Simulation summary

DD-r2SCAN gives a substitutional palladium dopant in Si (spin magnetic moments of 1 and 0 μB in charge states +1 and 0, respectively) (remark: the spin is unsure; such values missed their lab check) an E_em^vert (e⁻ capture, initial q = +1) of 0.61 eV, a vertical optical ionization energy, electron to the conduction band, initial charge state 0 of 0.95 eV, a vertical emission energy for radiative hole capture at charge state 0 of 0.20 eV and an E_opt (vertical), hole photoionization to the valence band from charge +1 of 0.54 eV.